DFT results

| Formula | Space group | System | experiment | Method | Remark | Result |
|---|---|---|---|---|---|---|
| CuGe | P6₃/mmc | - | - | r2SCAN | - | density of states within about 0.4 eV of the Fermi level 0.312 states/eV per atom |
| MgNiP | P6₃/mmc | S replacing P, 1-in-8 replacement | - | TPSS | - | density of states within about 0.4 eV of the Fermi level 0.442 states/eV per atom |
| Ag₄AlZn₂ | Cmmm | In replacing Al, 1-in-4 replacement | - | LDA | doubtful | density of states within about 0.4 eV of the Fermi level 0.276 states/eV per atom |
| MnN | Fm3̄m | - | MnN (θ, tetragonally distorted rocksalt, I4/mmm): ordered moment = 3.3 μB (for Mn, 298 K, neutron powder diffraction) | HSE06 | not the ground state | density of states within about 0.4 eV of the Fermi level 0.281 states/eV per atom; spin polarisation near the Fermi level 48.11 %; largest spin moment on one atom 3.463 μB |